Computed values

Crystal, Symmetry, Theory, Atomic volume [Å^3/atom]
La3MgIn12, "P4/mmm, tetragonal", DFT-r2SCAN, 26
TiIr2Zn, "P4/mmm, tetragonal", DFT-r2SCAN, 14
Ba5Al6, "P-6m2, hexagonal", DFT-r2SCAN, 33
Cs3CeHo2Te6, C2/m, r²SCAN+rVV10, 40
Ba2AgRhO6, "I4/m, tetragonal", DFT-r2SCAN, 14
La2NiPt3Zn4, "P-4m2, tetragonal", DFT-r2SCAN, 19
Na2ErYSe4, "P2/m, monoclinic", r²SCAN+rVV10, 25
SrAl2Ge2O8, C2/c, DFT-r2SCAN, 14